Calculations on monoclinic ordered Sn₀.₅Ge₀.₅O₂ (space group Pc) with DFT-PBEsol yield an effective mass of electrons of 0.46 m0. Calculations on the (110) surface of tetragonal AlCdCuMn (space group P4mm) (film thickness 8.0 Å) with DFT (LDA) yield a computed band gap Eg of 0.00 eV.